Q: What does LAK on r2SCAN geometries give for an O atom (bonded to 4 Zn; to 5 Zn without the defect; 3.42 Å from the defect) at an O vacancy (charge 0; the missing O was bonded to 1 Ga and 2 Zn; nearest metals Ga at 1.6 Å, Zn at 1.6 Å, Zn at 1.7 Å, Zn at 3.2 Å and Ga at 3.3 Å) in non-crystalline Ga-Zn oxide of metal composition Ga:Zn = 1:5 (remark: such values missed their lab check; a learned potential made the glass)?
A: The quadrupole coupling C_Q of ¹⁷O is -1.80 MHz.

Q: What does LAK on r2SCAN geometries give for an O atom (bonded to 1 In, 1 Ga and 2 Zn; to 2 In, 1 Ga and 1 Zn without the defect; 3.21 Å from the defect) at an O vacancy holding one H (charge -1; as H on metal; the missing O was bonded to 1 In, 1 Ga and 1 Zn; nearest metals Zn at 1.9 Å, In at 2.2 Å, Ga at 2.4 Å, Ga at 3.0 Å and Ga at 3.4 Å) in amorphous InGaZnO_x (In/Ga/Zn molar ratio 2/1/1) (remark: such values missed their lab check; a learned potential made the glass; metals trap two of the electrons, and in HSE06 such forms are almost never as stable as charge +1; includes a lasting rearrangement of the glass)?
A: The quadrupole coupling C_Q of ¹⁷O is -2.49 MHz.